Calculated properties

Formula	Symmetry	System	Method	Surface energy [J/m²]
TiMoFe4	F-43m	(331) surface	r2SCAN	2.70
CoCuGa$_{2}$	Fm$\bar{3}$m	(110) face	r2SCAN	0.92
LiCaAs	P4/nmm	(001) face	r2SCAN	0.62
Sr$_{2}$Ag$_{2}$BiAs	Pmmn	(011) face	r²SCAN+rVV10	0.77